AgSn2Sb3 (space group Cc, No. 9) by r²SCAN+rVV10 -> shear modulus 17.8 GPa, Young's modulus 47.4 GPa, Poisson ratio 0.33, density 5.86 g/cm³, hydrostatic bulk modulus 47.0 GPa, universal anisotropy index 0.63
BaRu2O8 (space group C2/m, No. 12) by r2SCAN -> shear modulus 11.4 GPa, Young's modulus 30.6 GPa, Poisson ratio 0.34, density 4.31 g/cm³, hydrostatic bulk modulus 28.8 GPa, universal anisotropy index 2.7
BaCaMg2Ni (space group P4/mmm) by r2SCAN -> shear modulus 18.3 GPa, Young's modulus 45.7 GPa, Poisson ratio 0.25, density 3.27 g/cm³, hydrostatic bulk modulus 30.5 GPa, universal anisotropy index 0.41
Ba2FePtO6 (space group Fm-3m) by r²SCAN+U -> shear modulus 84.4 GPa, Young's modulus 216 GPa, Poisson ratio 0.28, density 7.91 g/cm³, hydrostatic bulk modulus 163 GPa, universal anisotropy index 0.13